α-cristobalite SiO2(101) with 4.9 Si-H per nm², reaction MoOCl4 → MoOCl4* (with its Mo=O added across a bond of the surface's Si, which opens), 1.63 nm² cell, gas at 10 Pa
functional: transition-state theory on ωB97M-V//r2SCAN+rVV10
remark: r2SCAN+rVV10 missed its lab check on sticking probabilities; the product can fall back, so it assumes a further step that takes 1 s; with estimated vibrations
log10 of the net rate per site in s⁻¹, ignoring competing reactions (150 °C): -24.2
log10 of the net rate per site in s⁻¹, ignoring competing reactions (250 °C): -22.2
log10 of the net rate per site in s⁻¹, ignoring competing reactions (350 °C): -20.9
log10 of the net rate per site in s⁻¹, ignoring competing reactions (450 °C): -19.9

bare Ru(0001) slab, reaction [C2H3O2]* + Hf(NEtMe)4 → NEtMe* + [C2H3O2]Hf(NEtMe)3* (Hf(NEtMe)4 = tetrakis(ethylmethylamido)hafnium) at a full inhibitor layer of acetic acid (bound by AcOH → C2H3O2* + ½ H2; 7.6 per nm²), 1.57 nm² supercell, gas pressure 10 Pa
functional: transition-state theory on optB88-vdW//r2SCAN+rVV10
remark: not checked against measurements; a surface atom is drawn up, over an unknown barrier; from a constrained structure, not a true saddle; the final products' energy is unknown; with estimated vibrations
log10 of the net rate per site in s⁻¹, ignoring competing reactions (150 °C): -70.6
log10 of the net rate per site in s⁻¹, ignoring competing reactions (250 °C): -58.4
log10 of the net rate per site in s⁻¹, ignoring competing reactions (350 °C): -50.1

bare TiN(100), reaction triazole → C2H3N3* (with its ring open; triazole = 1,2,4-triazole), 1.16 nm² cell, gas at 10 Pa
functional: transition-state theory on r2SCAN+rVV10
remark: this method missed its lab check on sticking probabilities; with estimated vibrations
log10 of the net rate per site in s⁻¹, ignoring competing reactions (150 °C): -0.5
log10 of the net rate per site in s⁻¹, ignoring competing reactions (250 °C): -0.1
log10 of the net rate per site in s⁻¹, ignoring competing reactions (350 °C): 0.0
log10 of the net rate per site in s⁻¹, ignoring competing reactions (450 °C): 0.0

OH-terminated amorphous Al2O3 (7.2 OH nm⁻²), reaction BuNH2* → BuNH2 at a full inhibitor layer of butylamine (bound by BuNH2 + OH* → C4H10N* + H2O; 3.6 per nm²), surface cell area 1.11 nm²
functional: transition-state theory on rev-vdW-DF2//r2SCAN+rVV10
remark: r2SCAN+rVV10 missed its lab check on layers' densities and losses; no saddle was found; one patch of a glass that a learned potential made; other bonds change too; the loss may only thin the layer; the slab has a lower form
log10 of the net rate per site in s⁻¹, ignoring competing reactions (150 °C): 6.1
log10 of the net rate per site in s⁻¹, ignoring competing reactions (250 °C): 8.0
log10 of the net rate per site in s⁻¹, ignoring competing reactions (350 °C): 9.3
log10 of the net rate per site in s⁻¹, ignoring competing reactions (450 °C): 10.3

OH-terminated amorphous HfO2 (6.7 OH nm⁻²), reaction O-[C3H9Si]* + HfCpCl3 → O-Hf(C5H5)Cl2* + [C3H9Si]Cl (HfCpCl3 = trichloro(cyclopentadienyl)hafnium) at a full inhibitor layer of (dimethylamino)trimethylsilane (bound by SiMe3(NMe2) + H* → SiC3H9* + C2H7N; 2.5 per nm²), 1.19 nm² supercell, gas pressure 10 Pa
functional: transition-state theory on optB88-vdW//r2SCAN+rVV10
remark: not checked against measurements; from a constrained structure, not a true saddle; one patch of a glass that a learned potential made; the products lie above the transition state; with estimated vibrations
log10 of the net rate per site in s⁻¹, ignoring competing reactions (150 °C): -0.5
log10 of the net rate per site in s⁻¹, ignoring competing reactions (250 °C): -0.7
log10 of the net rate per site in s⁻¹, ignoring competing reactions (350 °C): -0.9

bare Co(0001) slab, reaction HfCl4 → HfCl3* + Cl* at a full inhibitor layer of 3-hexyne (bound by hexyne → C6H9* + ½ H2; 3.4 per nm²), less one molecule per cell,, 1.47 nm² supercell, gas pressure 10 Pa
functional: transition-state theory on rev-vdW-DF2//r2SCAN+rVV10
remark: not checked against measurements; from a constrained structure, not a true saddle; the product can fall back, so it assumes a further step that takes 1 s; the top may be a constrained point on the way into the layer; with estimated vibrations
log10 of the net rate per site in s⁻¹, ignoring competing reactions (150 °C): -6.2
log10 of the net rate per site in s⁻¹, ignoring competing reactions (250 °C): -7.4
log10 of the net rate per site in s⁻¹, ignoring competing reactions (350 °C): -8.2

OH-terminated amorphous TiO2 (4.1 OH nm⁻²), reaction [C6H6N]* + Ti(NMe2)4 → NMe2* + [C6H6N]Ti(NMe2)3 (Ti(NMe2)4 = tetrakis(dimethylamido)titanium) at a full inhibitor layer of aniline (bound by aniline + OH* → C6H6N* + H2O; 2.7 per nm²), less one molecule per cell,, 1.46 nm² supercell, gas pressure 10 Pa
functional: transition-state theory on HSE06-D3(BJ)//r2SCAN+rVV10
remark: not checked against measurements; no saddle was found; one patch of a glass that a learned potential made; the products lie above the transition state; with estimated vibrations
log10 of the net rate per site in s⁻¹, ignoring competing reactions (150 °C): 0.8
log10 of the net rate per site in s⁻¹, ignoring competing reactions (250 °C): 2.1
log10 of the net rate per site in s⁻¹, ignoring competing reactions (350 °C): 2.2

a-Si3N4 slab terminated by NH2 (4.3 nm⁻²) and NH (4.3 nm⁻²), reaction N-H* + MoO2Cl2 → N-MoO2Cl* + HCl at a full inhibitor layer of trichloro(propyl)silane (bound by Si(nPr)Cl3 + H* → SiC3H7Cl2* + HCl; 2.6 per nm²), 1.16 nm² supercell, gas pressure 10 Pa
functional: transition-state theory on rev-vdW-DF2//r2SCAN+rVV10
remark: not checked against measurements; from a constrained structure, not a true saddle; its edge-sharing tetrahedra may be unusually reactive; one patch of a glass that a learned potential made; the products lie above the transition state; the slab has a lower form; with estimated vibrations
log10 of the net rate per site in s⁻¹, ignoring competing reactions (250 °C): -6.6
log10 of the net rate per site in s⁻¹, ignoring competing reactions (400 °C): -5.2
log10 of the net rate per site in s⁻¹, ignoring competing reactions (550 °C): -4.3

Mo native oxide, modeled as a-MoO3 with 4.1 OH/nm², reaction O-H* + MoO2(acac)2 → O-MoO(OH)(acac)2* (MoO2(acac)2 = bis(acetylacetonato)dioxomolybdenum), 1.46 nm² supercell, gas pressure 10 Pa
functional: transition-state theory on r2SCAN+rVV10
remark: this method missed its lab check on sticking probabilities; an upper limit; from a constrained structure, not a true saddle; one patch of a glass that a learned potential made; the product can fall back, so it assumes a further step that takes 1 s; with estimated vibrations
log10 of the net rate per site in s⁻¹, ignoring competing reactions (150 °C): -13.7
log10 of the net rate per site in s⁻¹, ignoring competing reactions (250 °C): -11.5
log10 of the net rate per site in s⁻¹, ignoring competing reactions (350 °C): -11.5
log10 of the net rate per site in s⁻¹, ignoring competing reactions (450 °C): -12.3

bare W(110) slab, reaction [C2H3O2]* + Mo(NMe2)4 → NMe2* + [C2H3O2]Mo(NMe2)3* (Mo(NMe2)4 = tetrakis(dimethylamido)molybdenum) at a full inhibitor layer of acetic acid (bound by AcOH → C2H3O2* + ½ H2; 7.4 per nm²), 1.48 nm² supercell, gas pressure 10 Pa
functional: transition-state theory on rev-vdW-DF2//r2SCAN+rVV10
remark: not checked against measurements; from a constrained structure, not a true saddle; the final products' energy is unknown; with estimated vibrations
log10 of the net rate per site in s⁻¹, ignoring competing reactions (150 °C): -102.3
log10 of the net rate per site in s⁻¹, ignoring competing reactions (250 °C): -83.9
log10 of the net rate per site in s⁻¹, ignoring competing reactions (350 °C): -71.4

hydroxylated m-ZrO2(-111) with 4.5 bridging OH/nm², reaction [C4H9O]* + Ru(tmm)(CO)3 → [C4H9O]Ru(tmm)(CO)2* + CO (Ru(tmm)(CO)3 = tricarbonyl(trimethylenemethane)ruthenium) at a full inhibitor layer of butanal (bound by butanal + H* → C4H9O*; 3.0 per nm²), less one molecule per cell,, 1.33 nm² supercell, gas pressure 10 Pa
functional: transition-state theory on HSE06-D3(BJ)//r2SCAN+rVV10
remark: not checked against measurements; an unconfirmed saddle; the separated products may be too high; with estimated vibrations
log10 of the net rate per site in s⁻¹, ignoring competing reactions (150 °C): -14.5
log10 of the net rate per site in s⁻¹, ignoring competing reactions (250 °C): -12.0
log10 of the net rate per site in s⁻¹, ignoring competing reactions (350 °C): -10.2

2×1 reconstruction of the Si0.5Ge0.5 (100) surface terminated with one hydrogen per dimerized atom, reaction Si-H* + BCl3 → Si-Cl* + BHCl2, 1.22 nm² supercell, gas pressure 10 Pa
functional: transition-state theory on ωB97M-V//r2SCAN+rVV10
remark: r2SCAN+rVV10 missed its lab check on sticking probabilities; one random arrangement of the alloy; with estimated vibrations
log10 of the net rate per site in s⁻¹, ignoring competing reactions (150 °C): -4.8
log10 of the net rate per site in s⁻¹, ignoring competing reactions (250 °C): -3.8
log10 of the net rate per site in s⁻¹, ignoring competing reactions (350 °C): -3.1
log10 of the net rate per site in s⁻¹, ignoring competing reactions (450 °C): -2.6